First-principles data

Task: estimate the DFT-r2SCAN result for a random alloy of Sc0.5Y0.5Ge (space group Cmcm, No. 63).
Answer: mixing enthalpy ΔH_mix 24.6 meV/atom, regular-solution interaction parameter 0.197 eV per shared site, density 5.53 g/cm³ and departure of the cell volume from Vegard's law (positive if larger) 0.5 %

Q: What does DFT-r2SCAN give for AlCdCuS3(010) (space group Cm, No. 8) (AlCdCuS3 termination above AlCdCuS3)?
A: The theoretical electronic band gap of the surface is 1.08 eV.

Q: What does DFT-HSE06 give for a random alloy of Ni0.25Fe0.75TiO3 (space group R-3, No. 148)?
A: The theoretical band gap is 2.4 eV.

Q: What does DFT-HSE06 give for a pair made of Si on the Hf site and La on the Hf site in monoclinic HfO2 (remark: some electrons of La_Hf–Si_Hf(-3) may be the host's own)?
A: The metastable (2-/3-) triple acceptor level above the valence band is 5.15 eV and the metastable (2-/3-) triple acceptor level below the conduction band is 0.54 eV.

Task: estimate the DFT-r2SCAN result for Cu2NiF5 (space group Cmcm).
Answer: minimum nickel–fluorine bond distance d_min 1.94 angstrom and minimum copper–fluorine bond distance d_min 1.99 angstrom

Q: What does r²SCAN with HSE06 band edges give for a vacant W site in WScN3 (space group P21/m, No. 11) (remark: further charges may be stable)?
A: The emission linewidth at room temperature for hole capture by the +1 charge state is 0.53 eV.

Task: estimate the DFT-r2SCAN result for monoclinic CrSrO4(001) (O termination above 2 O).
Answer: surface energy γ 0.4 J m-2

Task: estimate the r²SCAN with HSE06 band edges result for a Ba-on-In antisite in In2BaO4 (space group P21/m, No. 11) (site 2e at 0.35 0.25 0.87).
Answer: (0/-) acceptor level above the valence band 1.17 eV and (0/-) acceptor level below the conduction band 2.53 eV

Q: What does DFT-r2SCAN give for the (101) surface of LaPt2In7 (space group I4/mmm) (ending in In over In and In)?
A: The WF is 3.9 eV.

Q: What does DFT-HSE06 give for O vacancy in LiScO2 (space group I41/amd) (remark: further charges may be stable)?
A: The (2+/+) double donor level above the valence band is 3.32 eV, the (2+/+) double donor level below the conduction band is 2.43 eV, the (+/0) donor level above the valence band is 4.26 eV and the (+/0) donor level below the conduction band is 1.50 eV.

Task: estimate the PBE0 result for a pair made of interstitial O and Ta on the Zr site in monoclinic ZrO2 (space group P21/c, No. 14) (remark: Ta_Zr–O_i(-2) is lower with its parts further apart).
Answer: (-/2-) double acceptor level above the valence band 5.32 eV

Q: What does DFT-HSE06 give for Cl on O's site in Al2Si2O7 (space group C2/c) (site 8f at 0.21 0.42 0.11)?
A: The (+/-) transition level above the valence band is 5.54 eV and the (+/-) transition level below the conduction band is 1.65 eV.

Q: What does r²SCAN with HSE06 band edges give for N on O's site in delafossite CuAlO2 (space group R-3m) (in the growth that favours it most) (remark: further charges may be stable)?
A: The ΔHf (EF = E_VBM + Eg/2) is 3.23 eV.

Q: What does DFT-r2SCAN give for He_i migration in ZrSiO4 (space group I41/amd, No. 141) (zircon-type, charge state 0)?
A: The migration energy (Em) parallel to [0 0 1] is 0.05 eV and the three-dimensional diffusion barrier (upper limit) is 0.47 eV.

Q: What does DFT-HSE06 give for a random alloy of GeSnSe (Ge content 37.5%) (space group Pnma, No. 62)?
A: The theoretical band gap is 1.2 eV.

Task: estimate the DFT-r2SCAN result for Ta2TiC3(011) (space group Immm, No. 71) (half a layer of Ti termination above C).
Answer: WF 2.7 eV

Task: estimate the r²SCAN+rVV10 result for a neutral vacant As site in Sn2SrAs2 (space group R-3m, No. 166) (As-rich).
Answer: formation energy before relaxation 2.73 eV

Task: estimate the DFT-r2SCAN result for the (101) surface of TiCoSi (space group Pnma) (ending in Si over Ti).
Answer: sphere-integrated magnetic moment of the topmost cobalt atoms 0.42 μ_B

Q: What does r²SCAN+rVV10 with HSE06 band edges give for an interstitial H atom in Sb2S3 (space group P-1, No. 2) (in the growth that favours it most) (remark: further charges may be stable)?
A: The defect formation energy at the valence band maximum (q = +1) is -0.07 eV and the defect formation energy at the valence band maximum (q = -1) is 2.96 eV.

Q: What does r²SCAN with HSE06 band edges give for a Ga-on-Hg antisite in Ga4HgP4Se (space group R3m, No. 160) (in the growth that favours it most)?
A: The defect formation energy at the valence band maximum (q = +1) is -0.54 eV, the defect formation energy at the valence band maximum (q = 0) is 1.09 eV and the defect formation energy at the valence band maximum (q = -1) is 2.72 eV.

Task: estimate the DFT-r2SCAN result for a self-trapped electron in HoCuS2 (space group Pnma) (remark: no self-trapped carrier was found).
Answer: self-trapping energy EST 0.00 eV

Task: estimate the r²SCAN+U result for NiSrF6(01-12) (space group R-3m, No. 166) (F termination above 2 F).
Answer: filled surface-state level above Ev 0.61 eV, empty surface state depth below EC 0.18 eV and mean tensile surface stress (τ11 + τ22)/2 1.3 N/m

Q: What does DFT-r2SCAN give for Ni2ErB2(101) (space group C2/c, No. 15) (NiB termination above Er)?
A: The mean tensile surface stress (τ11 + τ22)/2 is 1.7 N/m.

Task: estimate the r²SCAN+U result for Fe3Sb4O6F6 (space group R3m).
Answer: formation enthalpy -2.0 eV per atom